Formula & Symmetry & Case & Method & ⁷⁵As nuclear quadrupole coupling constant [MHz] & EFG asymmetry parameter η & Spin density integrated over the atom's Voronoi cell [electrons] & net s-electron spin within the atom's projector augmented-wave sphere [electrons] & Local p-channel spin population (PAW-sphere projection) [electrons] & N$_{d}$↑ − N$_{d}$↓ in the atom's PAW sphere [electrons] \\
\hline
zinc-blende GaAs & F-43m & N on As's site next to interstitial H, charge 0, spin 1/2, about C3v symmetry, nucleus: As with 4 Ga at 2.43 to 2.45 Å, 2.43 Å from the atom with the most spin, mean of 3 alike & HSE & 6.36 & 0.21 & 0.050 & 0.003 & 0.018 & 0.003 \\